Calculated properties

compound & space group & theory & calculated smallest direct gap [eV] \\
\hline
Sn$_2$TiS$_2$Se$_4$ & P-3m1 & r2SCAN+D3(BJ) & 0.366 \\